Simulation summary

Formula; Symmetry; System; Method; Remark; Result
amorphous InGaZnO4; -; "O atom (bonded to 2 In and 1 Zn; to 3 In and 1 Zn without the defect; 2.75 Å from the defect) at an O vacancy holding one H (charge -1; as H on metal; the missing O was bonded to 1 In, 1 Ga and 2 Zn; nearest metals Ga at 2.0 Å, In at 2.1 Å, Zn at 2.3 Å, Zn at 2.4 Å and In at 3.6 Å)"; DFT (r2SCAN); "not checked against measurements; a learned potential made the glass; it may ionize in a larger cell; metals trap two of the electrons, and in HSE06 such forms are almost never as stable as charge +1; without the cell's charged background, about 0.2 eV higher per unit of positive charge; with the core hole its sign may differ"; "initial-state O 1s core-level shift (CLS) from the mean O binding energy in the defect-free film -0.46 eV; initial-state O 1s core-level binding energy shift relative to the same atom in the defect-free structure -0.06 eV"
Ru(acac)2(CO)2 adsorbed on Ru(0001) precovered with 1.9 acac per nm²; -; 1.59 nm² cell, acac: acetylacetonate; rev-vdW-DF2; -; largest Ru-C bond length inside the adsorbate 2.13 Å
quartz (silica); #154; F_i-S_O pair, charge +1, atom: S with 1 F at 1.63 Å and 2 Si at 2.22 to 2.23 Å, part of the defect; DFT (r2SCAN); -; ground-state q_Bader(S) -0.08 e
the reaction MoO2I2* + Al* → MoO2I* + AlI* on Mo(110); -; -; harmonic transition-state theory on RPBE//rev-vdW-DF2; -; "log10 of the forward rate constant in site⁻¹ s⁻¹ at 200 °C and unit coverages 5.3; log10 of the forward rate constant in site⁻¹ s⁻¹ at 300 °C and unit coverages 6.6; log10 of the forward rate constant in site⁻¹ s⁻¹ at 400 °C and unit coverages 7.5"